Computed values

## Mo/Co(0001) (single adatom, B step, triangular microfacet)
RPBE results
minimum Co distance at the step's foot: 2.34 Å
qB at the foot of the step: 0.38 e
magnitude of the Hirshfeld spin moment at the step's foot: 1.11 μ_B